Compound  Space group  System  Theory  Result
PtNi3Ge2Si2  Pm  +3% biaxial strain in the (001) plane  PBEsol  DOS near EF (about ±0.2 eV) 0.278 states/eV per atom; elastic strain energy 17.16 meV/atom; direction-averaged in-plane stress σip (positive for tension) 6.699 GPa
Mo2SSeTe2  P-6m2  P-6m2 order with 0% unlike pairs  r2SCAN+rVV10  formation energy per atom -0.54 eV/atom
monoclinic K4AgAuSbP  Cm  -  HSE06@PBE  calculated electronic band gap 1.62 eV
tetragonal MnFePd2  I-4m2  -  PBEsol  DOS near EF (about ±0.2 eV) 0.709 states/eV per atom; average band velocity magnitude at EF 2.937 10⁵ m/s; spin polarization near the Fermi level 51.46 %; largest atomic spin magnetic moment 3.459 μB
trigonal ZrSn4S10  P-3m1  +0.8% equibiaxial strain in (0001)  HSE06@PBE  calculated minimum direct energy gap 2.400 eV
CaMgO2  Imma  -  PBE  volume per atom 12.0 A^3/atom
delafossite CuInO2  -  -  r2SCAN  lowest optical phonon frequency at Γ (imaginary shown as negative) 121.9 cm⁻¹
TiNiSi  F-43m  on the lattice of VNiSi  PBEsol  total magnetic moment per atom 0.00 Bohr magnetons per atom
Li2TaNbO6  R-3  -  LDA  harmonic mean of the directional hole effective masses 1.688 mₑ
tetragonal ZrWTe8  P422  -  PET-MAD-S 1.6 (machine-learned potential)  volume per atom 30.8 A^3/atom
hexagonal TaW2MoS8  P-6m2  under biaxial strain of +1% in the (0001) plane, other dimensions fixed  GFN1-xTB (tight binding)  calculated electronic band gap 0.00 eV
orthorhombic MgGeO2  Cmc2_1  -  PBE0@PBE  calculated electronic band gap 3.40 eV
LaCu2  P6/mmm  -1.5% biaxial strain in the (11-20) plane, other dimensions held  PBEsol  mean NN distance 2.645 Å; smallest first-neighbour distance of lanthanum 3.048 Å; longest La bond length in the first coordination shell 3.077 Å
cubic ZrOS  -  -  HSE06@PBE  calculated electronic band gap 3.78 eV
trigonal ZrNb2MoN4  P-3m1  under biaxial strain of +2% in the (11-20) plane, other dimensions fixed  PBEsol  DOS near EF (about ±0.2 eV) 0.376 states/eV per atom; direction-averaged in-plane stress σip (positive for tension) 14.41 GPa
pyrite IrO2  -  -  SevenNet-l3i5 (machine-learned potential)  shear modulus (VRH average) 105.0 GPa; Young's modulus (Voigt–Reuss–Hill average) 281.3 GPa; c11 425.3 GPa; c12 224.3 GPa; c44 108.2 GPa; VRH Poisson's ratio 0.339